Simulation summary

ordered Sr₀.₅Ca₁.₅CuSb (space group No. 115) was studied in HSE06, where its volume equals 27.2 A^3/atom. Within PBEsol, AlBa₂O₆Ru (space group No. 225) (remark: not the ground state) is found to have a volume of 12.1 A^3/atom. Within LDA, CoSSeTi₃Zr₃ (space group No. 174) is found to have a volume of 15.8 A^3/atom. Within PET-OMat-S (machine-learned potential), Zr12Mn2CuAu (space group Cmmm) is found to have a volume of 20.3 A^3/atom. Within r2SCAN, ordered Hf₀.₅Zr₀.₅IrSb (space group No. 111) is found to have a volume of 21.5 A^3/atom. Within PBEsol, AlRe₂ (space group No. 139) (remark: doubtful: it relaxed to a cell whose proportions differ from the given one's by over 8%) is found to have a volume of 14.1 A^3/atom. Within LDA, NbPtS4 (space group P2/m) is found to have a volume of 18.2 A^3/atom. Within PET-OMat-S (machine-learned potential), Ba₃Cu₂Si₄ (space group No. 12) is found to have a volume of 25.4 A^3/atom. Within rev-vdW-DF2, ordered GaTe₀.₆₂₅Se₀.₁₂₅S₀.₂₅ (space group No. 6) is found to have a volume of 27.9 A^3/atom. Ba5Se4Te (space group Immm) was studied in r2SCAN, where its volume equals 38.2 A^3/atom. Within PBEsol, Br₃K₂Rb (space group No. 1) is found to have a volume of 36.9 A^3/atom. Within r2SCAN, ZrTa8Nb2 (space group C2/m) is found to have a volume of 18.5 A^3/atom.